First-principles data

Crystal	System	Theory	Remark	Separation between iron and its 10th closest neighboring germanium atom [Å]
Ge (germanium)	interstitial iron (Feᵢ), charge +1, 3 unpaired electrons	r2SCAN meta-GGA	rough, as its electronic state depends on the k-points	2.95